DFT results

[r2SCAN+rVV10] tin(II) selenide (SnSe) (space group P3m1), fixed GeSe cell: density of states within about 0.2 eV of the Fermi level = 0.112 states/eV per atom
[optB88-vdW] WPt5 (space group P-62m): density of states within about 0.2 eV of the Fermi level = 1.130 states/eV per atom
[r2SCAN] Ti5Re3 (space group P4/mmm): density of states within about 0.2 eV of the Fermi level = 1.153 states/eV per atom
[PBEsol] VIrCo (space group P6₃/mmc), (0001) in-plane biaxial strain of +1.5%: density of states within about 0.2 eV of the Fermi level = 0.706 states/eV per atom, energy relative to the unstrained cell = 11.09 meV/atom, mean in-plane stress, positive in tension = 9.436 GPa
[r2SCAN] GeSi₃C₆ (space group Cm), under an applied pressure of 15 GPa: density of states within about 0.2 eV of the Fermi level = 0.138 states/eV per atom
[r2SCAN-L] Au₂AgGa (space group I4/mmm): density of states within about 0.2 eV of the Fermi level = 0.353 states/eV per atom, mean Fermi velocity = 9.732 10⁵ m/s
[r2SCAN] CaLuGaSi (space group Amm2), fixed CaLaGaSi cell: density of states within about 0.2 eV of the Fermi level = 0.583 states/eV per atom, Drude plasma energy (mean over directions) = 2.685 eV, resistivity times mean free path, ρλ (mean over directions) = 23.86 10⁻¹⁶ Ω m²
[OFR2] Ga₂AlN₂Sb (space group P3m1): density of states within about 0.2 eV of the Fermi level = 0.194 states/eV per atom